## Si2N2O [Cmc2_1], O_N–H_i, charge +1, spin 1/2, about C1 symmetry, nucleus: H with 2 O at 2.34 to 2.42 Å and 2 N at 2.52 to 2.53 Å, part of the defect and with the most spin
r2SCAN on HSE06 geometries results
remark: this charge is never the stable one
isotropic ¹H HFCC a_iso: 1410 MHz
¹H dipolar hyperfine coupling T (A∥ = a_iso + 2T): 1.05 MHz
atomic spin population (Voronoi partitioning): 0.834 electrons